HfCl<sub>4</sub> on α-cristobalite SiO<sub>2</sub> (101) with 4.9 CH<sub>3</sub> groups bonded to Si per square nanometre, molecular adsorption, coverage 0.61 nm⁻² by r2SCAN+rVV10 → net charge of the adsorbed species by Bader partitioning 0.00 e, adsorption-induced vacuum level shift 0.13 eV
Hf(NMe2)4 adsorbed on fluorinated monoclinic HfO2(001), with 7.6 bridging F per nm², molecular adsorption, coverage 0.95 nm⁻² by r2SCAN+rVV10 (remark: one of several forms of this termination; the surface is metastable, as it has a lower form) → net charge of the adsorbed species by Bader partitioning 0.26 e, adsorption-induced vacuum level shift -1.16 eV